Calculated properties

## V_O defect in amorphous InGaZnO4 with a low density of 5.53 g/cm³, average over sites
HSE06 hybrid DFT results
remark: a learned potential made the glass; not checked against measurements; the RPA puts such levels lower in energy; some of its traps are shallow in r2SCAN, and may ionise in a larger cell
transition level ε(0/2+) measured down from the CBM: 0.09 eV
(+2/0) charge transition level below the conduction band minimum, after any downhill hop in each charge state: -0.02 eV
ε(+2/0) below the CBM, with both charge states at the same site: 0.18 eV

## chlorine-terminated m-HfO2(-111) with a Cl surface density of 9.2 nm⁻², reaction Hf* + 4 Cl* + PEt3(g) → Hf vacancy + HfCl4(PEt3)(g) at a top Hf atom (originally bonded to 4 O and 3 Cl), in-plane supercell area: 1.31 nm2
ωB97M-V//r2SCAN+rVV10 results
remark: not checked against measurements; includes the strain of a crowded layer; may include a rearrangement of the surface
overall reaction energy per removed atom: 0.64 eV

## otherwise Br-covered Si(001)-2×1, reaction Si2H6(g) → Si2H5* + H* (dissociative adsorption) at the two atoms of one dimer (bare Si and bare Si), 2.36 nm² cell
RPBE//r2SCAN+rVV10 results
remark: not checked against measurements
binding energy before reaction (negative if bound): 0.24 eV
reaction energy relative to the separated reactants: -1.42 eV

## gas-phase reaction NH3 + SiH(NH2)3 → H2 + Si(NH2)4, second reactant: a molecular model of a hydride on nitride; surface modeled: silicon nitride
PW6B95-D3(BJ)//ωB97X-D3(BJ) results
remark: not checked against measurements
molar reaction enthalpy ΔrH at T = 298 K: -61.5 kJ mol⁻¹

## a rearranged form of amorphous SiO2 with OH, after adsorbing 5.5 HCl per nm², 1.45 nm² cell
r2SCAN+rVV10 results
remark: a rebuilt layer, which a real surface needn't reach; one patch of a glass that a learned potential made
pre-modification mean Bader charge of surface O that becomes bonded to 2 added H: -1.56 e
post-modification mean Bader charge of surface O bound to 2 added H: -1.24 e

## atomic N adsorbed on Mo(110), with half a layer of O in threefold hollows (2×1), surface coverage 0.89 /nm²
rev-vdW-DF2 results
length of the shortest adsorbate-to-surface N-Mo bond: 1.96 Å

## aqueous equilibrium [Ir(OH)5(H2O)]²⁻ ⇌ [Ir(OH)6]³⁻ + H⁺
LC-ωPBE-D3(BJ)/SMD//B3LYP-D4 with no outer waters and a literature proton hydration energy results
remark: the same calculation in ωB97M-V/SMD missed its lab check; the method's mean absolute error on like measurements is 4.1 log units
−log Ka at 25 °C: 18.4

## CoCp2 adsorbed on bare cubic TaN(100), distorted, coverage 0.65 per nm², intact
rev-vdW-DF2 results
remark: partly dissociated, with a bond stretched by over 18%; the thin slab distorts; the surface is metastable, as it has a lower form
length of the shortest adsorbate-to-surface Co-Ta bond: 2.47 Å

## bare Ru(0001), reaction [C2H3O2]* + HfCl4 → Cl* + [C2H3O2]HfCl3* at a full inhibitor layer of acetic acid (bound by AcOH → C2H3O2* + ½ H2; 7.6 per nm²), 1.57 nm² cell, gas at 10 Pa
transition-state theory on r2SCAN+rVV10 results
remark: not checked against measurements; a chelated product may be lower; a product has no bond to the surface, and might desorb; with estimated vibrations
log10(net TOF / s⁻¹) at 150 °C, without competing reactions: -13.6
log10(net TOF / s⁻¹) at 250 °C, without competing reactions: -11.1
log10(net TOF / s⁻¹) at 350 °C, without competing reactions: -9.4